DFT results

Crystal & Case & Theory & Remark & Effective correlation energy U_eff at charge state 0 [eV] \\
\hline
interstitial hydrogen close to the interface of SiO2 with the (1-100) face of 4H-SiC & z = 1.8 Å into a-SiO2 (z = 0 at interface 2), nearest bonded atoms 1 O at q = +1 and 1 O at q = -1 & TASK & one site in one model; involves a charge that breaks a bond of the interface's own; the H stays a proton, with its electrons on the stack's own atoms; the same calculation in HSE06 missed its lab check & 0.88 \\